Formula & Case & Method & Remark & Result \\
\hline
monoclinic HfO$_{2}$(-111) chlorinated to 2.3 Cl/nm² at terminal sites and 6.9 Cl/nm² at bridging sites & tetrakis(dimethylamido)hafnium adsorbed, 1.31 nm² supercell, gas pressure 10 Pa & transition-state theory on optB88-vdW//r²SCAN+rVV10 & not checked against measurements; includes the strain of a crowded layer & log10 of the equilibrium fractional coverage by the intact molecule, ignoring reactions (250 °C) -7.3 \\
hydroxylated ZrO$_{2}$(-111) in the monoclinic phase, with 4.5 bridging OH/nm² & reaction Ru(C6H6)(chd) → Ru(C6H6)* + chd (Ru(C6H6)(chd) = (benzene)(1,3-cyclohexadiene)ruthenium), A = 1.33 nm² per cell & r²SCAN+rVV10 & not checked against measurements & reaction energy (from the separated reactants to the adsorbed products) 0.57 eV; reaction energy (from the separated reactants to the separated products) 1.23 eV; reaction energy (from the separated reactants to the separated products, with the surface annealed) 1.02 eV; desorption energy of the gaseous product 0.67 eV \\
pristine (100) surface of TiN & reaction [C7H8N]* + Ru(tmm)(CO)3 → [C7H8N]Ru(tmm)(CO)2* + CO (Ru(tmm)(CO)3 = tricarbonyl(trimethylenemethane)ruthenium) at a full inhibitor layer of p-toluidine (bound by toluidine → C7H8N* + ½ H2; 5.6 per nm²), less one molecule per cell,, 1.78 nm² supercell, gas pressure 10 Pa & transition-state theory on optB88-vdW//r²SCAN+rVV10 & not checked against measurements; from a constrained structure, not a true saddle; its electronic state is in doubt; the final products' energy is unknown; with estimated vibrations & log10 of the net rate per site in s⁻¹, ignoring competing reactions (150 °C) -106.0; log10 of the net rate per site in s⁻¹, ignoring competing reactions (250 °C) -86.2; log10 of the net rate per site in s⁻¹, ignoring competing reactions (350 °C) -72.8 \\
Si(100)-(2×1), with one OH and one H on each dimer, and every OH on the same side of the row & reaction Ru(dmbd)(CO)3 → Ru(dmbd)(CO)2* + CO (Ru(dmbd)(CO)3 = tricarbonyl(2,3-dimethylbutadiene)ruthenium), 1.18 nm² cell & rev-vdW-DF2//r²SCAN+rVV10 & not checked against measurements & reaction energy (from the separated reactants to the adsorbed products) 0.88 eV; reaction energy (from the separated reactants to the separated products) 0.97 eV; desorption energy of the gaseous product 0.08 eV \\
clean copper (111) surface & TiI4 adsorbed, A = 0.88 nm² per cell & transition-state theory on rev-vdW-DF2//r²SCAN+rVV10 & this method missed its lab check on desorption & Arrhenius activation energy of molecular desorption (250 °C) 2.16 eV; log10 of the rate constant of molecular desorption in s⁻¹ (150 °C) -8.8; log10 of the rate constant of molecular desorption in s⁻¹ (250 °C) -3.8; log10 of the rate constant of molecular desorption in s⁻¹ (350 °C) -0.5; log10 of the rate constant of molecular desorption in s⁻¹ (450 °C) 1.9 \\
clean ruthenium (10-10) surface & tetrakis(dimethylamido)hafnium adsorbed on a full inhibitor layer of (dimethylamino)trimethylsilane (bound by SiMe3(NMe2) → SiC5H14N* + ½ H2; 2.2 per nm²), A = 0.92 nm² per cell & r²SCAN+rVV10 & crowded by its periodic images; its electronic state is in doubt; r2SCAN+rVV10's magnetism here may be an artefact; the inhibitors move aside, over an unknown barrier & shortest distance from the molecule's C to an inhibitor's H 2.53 Å; height of the precursor's Hf above the undisturbed layer's top heavy atom 0.9 Å; net Bader charge of the adsorbed molecule -0.01 e \\
clean tungsten (110) surface & reaction [C4H9S]* + HfCl4 → Cl* + [C4H9S]HfCl3 at a full inhibitor layer of butanethiol (bound by BuSH → C4H9S* + ½ H2; 6.1 per nm²), 1.48 nm² supercell, gas pressure 10 Pa & transition-state theory on r²SCAN+rVV10 & not checked against measurements; from a constrained structure, not a true saddle; the top may be a constrained point on the way into the layer; with estimated vibrations & log10 of the prefactor of the reaction from the adsorbed state in s⁻¹ (250 °C) 11.6; log10 of the rate constant of the reaction from the adsorbed state in s⁻¹ (250 °C) -25.8 \\
amorphous SiO$_{2}$ with 4.1×10¹⁴ OH/cm² & reaction [C4H12NSi]* + RuCpEt(CO)2 → [C4H12NSi]Ru(C5H5)Et(CO)* + CO (RuCpEt(CO)2 = dicarbonyl(cyclopentadienyl)(ethyl)ruthenium) at a full inhibitor layer of bis(dimethylamino)dimethylsilane (bound by SiMe2(NMe2)2 + H* → SiC4H12N* + C2H7N; 2.1 per nm²), less one molecule per cell,, 1.45 nm² supercell, gas pressure 10 Pa & transition-state theory on r²SCAN+rVV10 & not checked against measurements; an unconfirmed saddle; one patch of a glass that a learned potential made; the reference layer relaxed to a lower form; the slab has a lower form; with estimated vibrations & log10 of the prefactor of the reaction from the adsorbed state in s⁻¹ (250 °C) 12.8; log10 of the rate constant of the reaction from the adsorbed state in s⁻¹ (250 °C) -11.7 \\
OH-terminated a-WO$_{3}$ (4.1 OH/nm²) as a model for tungsten native oxide & reaction O-H* + Ru(PhEt)(Et-chd) → O-Ru(Et-chd)(PhEt·H)* (Ru(PhEt)(Et-chd) = (1-ethyl-1,4-cyclohexadiene)(ethylbenzene)ruthenium), 1.46 nm² supercell, gas pressure 10 Pa & transition-state theory on r²SCAN+rVV10 & this method missed its lab check on sticking probabilities; a lower path may exist; an electron probably moves on adsorption; crowded by its periodic images; one patch of a glass that a learned potential made; the adsorbed molecule is an ion; the path runs on past a lower product; the product can fall back, so it assumes a further step that takes 1 s; with estimated vibrations & log10 of the net rate per site in s⁻¹, ignoring competing reactions (150 °C) -3.7; log10 of the net rate per site in s⁻¹, ignoring competing reactions (250 °C) -3.3; log10 of the net rate per site in s⁻¹, ignoring competing reactions (350 °C) -4.7; log10 of the net rate per site in s⁻¹, ignoring competing reactions (450 °C) -6.1 \\
amorphous Ta$_{2}$O$_{5}$ with 4.7×10¹⁴ OH/cm² & reaction [C4H10O3P]* + Ru(tmm)(CO)3 → [C4H10O3P]Ru(tmm)(CO)2* + CO (Ru(tmm)(CO)3 = tricarbonyl(trimethylenemethane)ruthenium) at a full inhibitor layer of butylphosphonic acid (bound by BuPO3H2 + OH* → PC4H10O3* + H2O; 4.7 per nm²), A = 1.27 nm² per cell & rev-vdW-DF2//r²SCAN+rVV10 & not checked against measurements; one patch of a glass that a learned potential made; the slab has a lower form & reaction energy (from the separated reactants to the adsorbed products) 2.42 eV \\
amorphous Al$_{2}$O$_{3}$ with 7.2×10¹⁴ OH/cm² & reaction O-[C6H12BO2]* + MoO2Cl2 → O-MoO2Cl* + [C6H12BO2]Cl at a full inhibitor layer of pinacolborane (bound by HBpin + H* → BC6H12O2* + H2; 2.7 per nm²), 1.11 nm² supercell, gas pressure 10 Pa & transition-state theory on ωB97M-V//r²SCAN+rVV10 & not checked against measurements; an unconfirmed saddle; one patch of a glass that a learned potential made; the slab has a lower form; with estimated vibrations & log10 of the net rate per site in s⁻¹, ignoring competing reactions (250 °C) -3.2; log10 of the net rate per site in s⁻¹, ignoring competing reactions (400 °C) -2.7; log10 of the net rate per site in s⁻¹, ignoring competing reactions (550 °C) -2.3 \\
clean molybdenum (110) surface & reaction MoO2Cl2 → MoO2Cl* + Cl* at a full inhibitor layer of pyridine (bound by pyridine → C5H4N* + ½ H2; 4.6 per nm²), A = 1.54 nm² per cell & r²SCAN+rVV10 & - & Bader charge of the reacting Cl atom at the transition state -0.65 e \\
(2×1)-reconstructed Si$_{0.5}$Ge$_{0.5}$(100) with each dimer atom capped by one H & reaction Ge-H* + MoO2Cl2 → Ge-Cl* + MoHO2Cl, 1.22 nm² supercell, gas pressure 10 Pa & transition-state theory on optB88-vdW//r²SCAN+rVV10 & r2SCAN+rVV10 missed its lab check on sticking probabilities; one random arrangement of the alloy & log10 of the net rate per site in s⁻¹, ignoring competing reactions (150 °C) -4.2; log10 of the net rate per site in s⁻¹, ignoring competing reactions (250 °C) -3.5; log10 of the net rate per site in s⁻¹, ignoring competing reactions (350 °C) -3.0; log10 of the net rate per site in s⁻¹, ignoring competing reactions (450 °C) -2.6 \\
pristine (110) surface of NiAl & tetrakis(ethylmethylamido)hafnium adsorbed, A = 0.92 nm² per cell & r²SCAN+rVV10 & crowded by its periodic images & change in the cell's dipole moment on adsorption (positive if its positive end points outward) 0.80 e Å; change in work function on adsorption -1.57 eV; zero-point correction to the adsorption energy 0.11 eV; harmonic entropy of adsorption (250 °C, 1 bar) -296 J/(mol K) \\
amorphous MoO3 with 4.1 OH per nm² (a model of molybdenum's native oxide) & reaction C4H12NOSi* + H2 → C4H13NOSi + H* at a full inhibitor layer of bis(dimethylamino)dimethylsilane (bound by SiMe2(NMe2)2 + H* → SiC4H12N* + C2H7N; 2.0 per nm²), 1.46 nm² cell & rev-vdW-DF2//r²SCAN+rVV10 & r2SCAN+rVV10 missed its lab check on layers' densities and losses; one patch of a glass that a learned potential made & activation barrier (from the adsorbed state) 1.99 eV; transition-state energy (relative to the separated reactants) 1.86 eV; reaction energy (from the separated reactants to the adsorbed products) 0.63 eV; reaction energy (from the separated reactants to the separated products) 2.02 eV; desorption energy of the gaseous product 1.39 eV \\
wurtzite CoO(0001) with 5.7 bridging OH per nm² (a model of cobalt's native oxide), carrying the product of Ru(dmbd)(CO)3 → Ru(dmbd)(CO)2* + CO & reaction Ru(dmbd)(CO)2* + H2 → Ru(dmbd)(CO)2(H2) (which leaves the surface), 1.40 nm² cell, gas at 10 Pa & transition-state theory on optB88-vdW//r²SCAN+rVV10 & not checked against measurements; other bonds change too; this method nearly closes the oxide's gap & log10 of the reverse rate constant in s⁻¹ (250 °C) 7.6; Arrhenius activation energy of desorption of the gaseous product (250 °C) 1.08 eV; log10 of the rate constant of desorption of the gaseous product in s⁻¹ (250 °C) 7.7 \\